First-principles data

| Formula | System | Theory | Remark | Work function [eV] |
|---|---|---|---|---|
| bare Co(0001) slab | full inhibitor layer of trimethoxy(propyl)silane (bound by Si(nPr)(OMe)3 → SiC6H15O3* + ½ H2), 1.47 nm² cell, 1.4 molecules per nm² | r²SCAN+rVV10 | a molecule has in effect broken | 3.23 |
| pristine TiN(100) | full inhibitor layer of phenol (bound by phenol → C6H5O* + ½ H2), 1.78 nm² cell, 5.6 molecules per nm² | r²SCAN+rVV10 | its electronic state is in doubt | 3.52 |
| bare tetragonal W2N(001) in the β-Mo2N structure | full inhibitor layer of (dimethylamino)trimethylsilane (bound by SiMe3(NMe2) → SiC5H14N* + ½ H2), 1.46 nm² cell, 2.0 molecules per nm² | r²SCAN+rVV10 | the slab has a lower form | 2.54 |
| H/Ru(0001) (θ = 1 ML, fcc hollows) | inhibitor layer of butanethiol (bound by BuSH → C4H9S* + ½ H2), 1.57 nm² cell, 0.6 molecules per nm² | r²SCAN+rVV10 | this layer may not form | 4.56 |
| W(110)-(2×1)-O (0.5 ML, threefold hollow sites) | inhibitor layer of butanethiol (bound by BuSH → C4H9S* + ½ H2), 1.70 nm² cell, 0.6 molecules per nm² | r²SCAN+rVV10 | - | 4.56 |